compound & space group & system & functional & computed energy band gap [eV] \\
\hline
tetragonal TiNb$_{4}$C$_{4}$ & I4/m, no. 87 & -2% uniaxial strain along [110] & optB86b-vdW & 0.0 \\
hexagonal Mn$_{2}$MoN & P$\bar{6}$m2, no. 187 & - & HSEsol & 0.0 \\